When CoGaU (space group P-62m, no. 189) is calculated with DFT-r2SCAN, the rms group velocity of electrons at the Fermi energy is 2.49 10⁵ m/s, the plasma frequency along the a axis is 2.13 eV, the intraband plasma frequency for b-axis polarisation is 2.13 eV and the ω<sub>p</sub>,c is 3.22 eV.

When Al<sub>7</sub>Ta<sub>6</sub> (space group R-3m, no. 166) is calculated with DFT-r2SCAN, the rms group velocity of electrons at the Fermi energy is 3.52 10⁵ m/s, the plasma frequency along the a axis is 3.84 eV, the intraband plasma frequency for b-axis polarisation is 3.84 eV and the ω<sub>p</sub>,c is 3.20 eV.